Computed values

| Compound | System | Functional | Remark | Core-level C 1s binding-energy shift (relative to C bonded to 2 H and 2 C in gaseous Si(nPr)(OMe)3) [eV] | Initial-state part of the C 1s shift (relative to C bonded to 2 H and 2 C in gaseous Si(nPr)(OMe)3) [eV] | Final-state (screening) part of the C 1s shift (relative to C bonded to 2 H and 2 C in gaseous Si(nPr)(OMe)3) [eV] |
|---|---|---|---|---|---|---|
| SiO2 (amorphous, 4.1 surface OH per nm²) | C atom (in C4H11O2Si; bonded to 2 H and 2 C) of the adsorbed product of the step O-Si(nPr)(OMe)2* + H2O → O-Si(nPr)(OH)(OMe)* + MeOH (earlier: Si(nPr)(OMe)3 binds at O-H and loses OMe as MeOH), surface coverage 0.69 nm⁻² | r²SCAN ΔSCF on r²SCAN+rVV10 geometries | not checked against measurements; one small patch, and a learned potential made the glass; the surface is metastable, as it has a lower form; the product may have lower forms | -0.53 | 0.21 | -0.74 |